Simulation summary

We ran r2SCAN+rVV10 on Sc₂GeS₅ in Cmmm, #65 and found that its volumetric mass density is 3.09 g/cm^3, its formation energy with respect to competing phases is 23 meV per atom and its cohesive energy of the solid is 5.00 eV/atom.

We ran r2SCAN on Hf₃Si in I4̄, #82 and found that its computed band gap is 0.00 eV.

When Fe3IrCd in Pmma is calculated with r2SCAN, the maximum magnetic moment on an individual atom is 3.09 μB and the Fermi-level spin polarization magnitude is 17 %.

When CoPdGe in Cmcm, #63 (double counting: fixed, kelvin: 600) is calculated with PBEsol+DMFT at 600 K with a fixed double counting, paramagnetic, the DMFT spectral gap in the paramagnetic state is 0.0 eV, the DFT+DMFT mass enhancement factor is 2.30, the DMFT-calculated electronic heat capacity coefficient per f.u. is 22.0 mJ/(mol K²), the maximum single-axis long-lived local moment of the paramagnetic phase from DMFT is 0.70 μB and the largest DMFT instantaneous on-site magnetic moment (z component) is 1.53 μB.

When Ga₂N in P3m1, #156 is calculated with r2SCAN, the ΔHf is -0.37 eV/atom.

When BaSnSb₂S₆ in P3̄1c, #163 is calculated with r2SCAN, the volumetric mass density is 4.22 g/cm^3, the formation energy with respect to competing phases is 40 meV per atom and the cohesive energy of the solid is 3.62 eV/atom.

We ran r2SCAN+rVV10 on ordered In₀.₅GaAl₀.₅O₃ in R3, #146 and found that its average volume per atom is 9.9 Å³/atom.

When Y₂PtBiSb in P6̄m2, #187 (start: HSE06) is calculated with G0W0@HSE06 with spin-orbit coupling, the energy margin of the topological classification (G0W0) is 0.48 eV, the E_inv (G0W0, negative for inverted bands) is -0.50 eV and the lasting inversion energy E_inv at the G_0W_0 level is -0.48 eV.